DD-r2SCAN gives Ni replacing Hf in hafnon (HfO$_4$Si) (net spin 2 μB at charge -2 and 1 μB at charge -3) (remark: such values missed their lab check) a vertical optical transition energy for electron ionization at q = -3 of 1.78 eV and an E$_{em}$^vert (h⁺ capture, initial q = -3) of 6.80 eV.
r2SCAN gives Zn$_2$SnO$_4$ (P$_{4122}$) with Ta replacing 12.5% of the Zn atoms, i.e. 3.1×10²¹ Ta atoms per cm³ (periodic array of neutral dopants, site beside 6 O, at the undoped r2SCAN lattice, a competing form, site symmetry 2) (remark: not checked against measurements) an energy relative to the lowest-energy form with site symmetry 1 of 0.33 eV, a mean nearest-neighbour distance of tantalum of 2.052 Å, a smallest interatomic separation between Ta and its nearest neighbors (NN) of 1.980 Å, a longest bond length around Ta of 2.101 Å, an off-site displacement of the tantalum atom of 0.00 Å and a mag. moment/dopant of 0.95 Bohr magnetons.
r2SCAN predicts that a Ga atom (bonded to 4 O; 3.40 Å from the defect) at an O vacancy with one H 2.5 Å away (charge -1; as H on metal; the missing O was bonded to 2 In and 2 Zn; the metals nearest to the vacant site are In at 1.7 Å, Zn at 1.8 Å, In at 2.1 Å, Zn at 2.3 Å and Ga at 3.4 Å) in a-InGaZnO$_4$ at a low density of 5.24 g/cm³ (remark: not checked against measurements; a learned potential made the glass; it may ionize in a larger cell; metals trap two of the electrons, and in HSE06 such forms are almost never as stable as charge +1; without the cell's charged background, about 0.2 eV higher per unit of positive charge; with the core hole its sign may differ) has a Ga 1s BE shift (initial state only) vs. mean Ga BE of the defect-free film of 0.03 eV and an initial-state Ga 1s core-level binding energy shift relative to the same atom in the defect-free structure of -0.14 eV.
PBEsol on rescaled r2SCAN geometries predicts that P at an interstitial site in cubic W in #223 (under 1 bar each of PH3 and H2, if no compound forms) (remark: not checked against measurements) has a log10 of the phosphorus solubility (atoms per host atom) at 100 °C of -47.8, a log10 of the phosphorus solubility (atoms per host atom) at 400 °C of -26.3 and a log10 of the phosphorus solubility (atoms per host atom) at 800 °C of -16.3.